Q: What does r2SCAN meta-GGA give for NiNaH<sub>3</sub> [Pm-3m] (at 300 K)?
A: The lattice contribution to the thermal conductivity is 37 W/(m K), the κ<sub>lat</sub> without phonon-isotope scattering is 46 W/(m K), the lattice thermal conductivity including grain-boundary scattering (100 nm grains) is 24 W/(m K), the phononic thermal diffusivity is 14 mm²/s, the isochoric heat capacity per unit volume is 2.65 MJ/(m³ K) and the heat-capacity-weighted anharmonic phonon linewidth as a percentage of frequency is 1.1.